r2SCAN+rVV10 gives the reaction Si-O + H2O → Si-OH + H-O of one molecule with one Si-O bond in B- and P-doped silica glass with B:P:Si = 3:2:14 (simulated as Si28B6P4O75) (for cleavage of one 1.65 Å bond chosen for its low final-state energy, with attack on Si bound to 4 O and the leaving-group O joining 1 P and 1 Si at 137°) (remark: the glass is a bond-switching model; rough, as the saddle's unstable mode wasn't resolved) a change in zero-point energy from the isolated gas molecule and empty glass to the transition state of 0.04 eV.